DFT results

Calculations on an N atom (in C8H25HfN4; bonded to H, 2 C and Hf) of reacted Hf(NMe2)4 (turned into C8H26HfN4O (with H2O from the slab, on Ge and O)) on (OH + H)/Ge(100)-(2×1) (one pair per dimer, all OH on one side of the row) (adsorbate coverage of 0.78 per nm²) with r²SCAN ΔSCF on r²SCAN+rVV10 geometries (remark: its lab check passed, but had no case like this; other products may be lower) yield a N 1s core ionization energy (relative to the vacuum level of the surface with no adsorbate, calibrated using one experimental peak) of 404.60 eV.

Calculations on an O atom (neighbours Ga at 1.81 Å (which has 4 O), Ga at 1.88 Å (5 O), Zn at 2.07 Å (5 O)) in amorphous In-Ga-Zn-O (In:Ga:Zn = 1:4:1) (pristine structure from quench run 5, 1 eV line broadening, absolute energy scale set by the measured peak of ZnO) with r²SCAN with a full core hole (remark: such values missed their lab check; a learned potential made the glass) yield a X-ray absorption onset E_onset at the O K edge (0.25 Mb criterion) of 532.30 eV, a centre of gravity of the oxygen K-edge X-ray absorption spectrum over 528–548 eV of 538.92 eV, an O K-edge XANES peak energy (peak 1 of 4) of 534.0 eV, a photon energy of O K-edge absorption peak 2 of 4 of 537.7 eV, an O K-edge absorption peak energy (3rd of 4 peaks) of 541.2 eV and a photon energy of the 4th of 4 absorption maxima at the oxygen K edge of 545.6 eV.